Compound; Symmetry; System; Theory; Remark; ΔE (vs. P4mm phase) [meV per atom]
cubic PbTiO3; Pm-3m; started as Pmmm; DFT-PBE; doubtful: it includes the strain energy of another functional's geometry; 28.35